Computed values

crystal & symmetry & theory & mean polar LO phonon energy [meV] \\
\hline
Zr3Lu4O12 & P1 & DFT (r2SCAN) & 70 \\
Ag2KPS4 & I-42m & DFT (r2SCAN) & 22 \\
SnSb2O6 & P-31m & DFT (r2SCAN) & 40 \\
RbIO3 & R3m & DFT (r2SCAN) & 30 \\
AlCa3Sb3 & Pnma & r2SCAN+rVV10 and r2SCAN & 25 \\
BiBa3NaO6 & R-3c & DFT (r2SCAN) & 49 \\
Sn3GeS4 & Pm & r2SCAN+rVV10 and r2SCAN & 32 \\
Y2Ag2Se3S & Cm & DFT (r2SCAN) & 29 \\
GaZnAgSe3 & Cm & r2SCAN+rVV10 and r2SCAN & 29 \\
α-beryllium chloride & Ibam & r2SCAN+rVV10 and r2SCAN & 77 \\
V2O5 (vanadium pentoxide) & Cc & DFT (r2SCAN) & 85 \\
NdTa7O19 (neodymium heptatantalate) & P-6c2 & DFT (r2SCAN) & 81 \\
PtSi3As2 & P1 & DFT (r2SCAN) & 37 \\
pyrite platinum pernitride & - & DFT (r2SCAN) & 58 \\
BaLa2S4 & Pnma & r2SCAN+rVV10 and r2SCAN & 34 \\
SbTeI (antimony telluroiodide) & C2/m & r2SCAN+rVV10 and r2SCAN & 13 \\